Within SCAN, InGa$_{2}$P$_{2}$As (space group I$\bar{4}$m2) (at a pressure of 1.5 GPa) is found to have a theoretical bandgap of 1.14 eV.
Within LC-ωPBE, magnesium zinc nitride (Mg$_{2}$ZnN$_{2}$) (space group I4/mmm) (at a pressure of 12 GPa) is found to have a theoretical bandgap of 5.99 eV.
Within GGA-PBEsol, Bi$_{3}$SbO$_{8}$ (space group P$\bar{1}$) (remark: doubtful) is found to have a hole effective mass m$_{h}$* harmonically averaged over directions of 2.654 m_0.
MgInGaO4 (space group R3m) (-1% biaxial strain in the (0001) plane) was studied in HSE, where its theoretical direct gap E$_{g}$,dir equals 3.961 eV.